Calculated properties

Co1 Hf1 Ni1 Si2 (I-4m2, #119) by DFT (PBE) → average DOS within approximately ±0.2 eV of the Fermi level 0.605 states/eV per atom, spin polarization around the Fermi energy 6.48 %, largest atomic spin magnetic moment 0.434 Bohr magnetons
Hf1 Se2 Sn1 Te2 (Pm, #6), nanosheet, 1 monolayer by r2SCAN+D3(BJ) → average DOS within approximately ±0.2 eV of the Fermi level 0.163 states/eV per atom
Ge3 Li1 Sr2 (Pnnm, #58), (010)-oriented surface, film thickness 5.9 Å by DFT (PBEsol) → average DOS within approximately ±0.2 eV of the Fermi level 0.185 states/eV per atom
FeB-type hafnium monosilicide, (001)-oriented surface, film thickness 5.2 Å by DFT-LDA → average DOS within approximately ±0.2 eV of the Fermi level 0.903 states/eV per atom